Simulation summary

We ran SCAN+rVV10 on Pt5Pd [Cmmm, #65] and found that its density of states within about 0.2 eV of the Fermi energy is 1.664 states/eV per atom.
When ZrPd2Ag [I4/mmm, #139] is calculated with DFT (PBEsol), the density of states within about 0.2 eV of the Fermi energy is 0.381 states/eV per atom, the average Fermi velocity is 5.313 10⁵ m/s, the shear modulus (VRH average) is 69.47 GPa, the modulus of elasticity (Hill average) is 183.8 GPa, the c11 is 225.6 GPa and the c12 is 142.7 GPa.